Computed values

Q: What does r²SCAN give for the Hf_La–H_i center in hexagonal lanthanum(III) oxide (q = 0, 4-coordinate O site, point group Cs)?
A: The ⟨d(H–La)⟩ (defect H, 2 neighbors, 70-site cell, 1 k-point) is 2.473 Å and the net spin magnetic moment is 0 Bohr magnetons.